| Crystal | Case | Theory | Remark | Change in adsorption energy from the clean surface (positive if weaker) [eV] |
|---|---|---|---|---|
| adsorbed MoOCl4 on Mo(321) with preadsorbed NH at 10.8 per nm² | simulation cell of 1.11 nm² in the surface plane | rev-vdW-DF2 | this method missed its lab check on clean surfaces; the layer rearranges into a higher form than its reference, and a lower one may exist; a pose with a barely broken bond is lower; an adsorbed state may be short-lived; it may split as it lands | 2.98 |
| adsorbed OH on Ir(111) bearing 1.9 preadsorbed 1,1,1,5,5,5-hexafluoroacetylacetonate (hfac) groups per nm² | 1.61 nm² cell, hfac: hexafluoroacetylacetonate | optB88-vdW//rev-vdW-DF2 | the same calculation in rev-vdW-DF2 missed its lab check on clean surfaces; the layer rearranges into a higher form than its reference, and a lower one may exist; the clean surface's cell may differ in width | -0.07 |
| CH2 on acac-precovered Ru(0001) (2.5 acac/nm²) | 1.59 nm² cell, acac: acetylacetonate | RPBE//rev-vdW-DF2 | the same calculation in rev-vdW-DF2 missed its lab check on clean surfaces; the clean surface's cell may differ in width | 0.54 |